First-principles data

compound; symmetry; functional; result
RuRh3Sn8; P422, No. 89; SevenNet-0 (machine-learned potential); "shear modulus (Hill average) 20.60 GPa; Young's modulus (Hill average) 57.98 GPa; highest zone-centre vibration of the computed cell 180.2 cm⁻¹; energy of mixing from RuSn2 and RhSn2 in the I4/mcm structure -0.875 meV/atom; Poisson's ratio (Hill average) 0.407; longitudinal speed of sound in a polycrystal 3.772 km/s"
MgScZn4; Pmmm; PET-OMat-S (machine-learned potential); "shear modulus (Hill average) 38.62 GPa; Young's modulus (Hill average) 96.74 GPa; Poisson's ratio (Hill average) 0.253; longitudinal speed of sound in a polycrystal 4.708 km/s; transverse speed of sound in a polycrystal 2.709 km/s; elastic Debye temperature 345.7 K"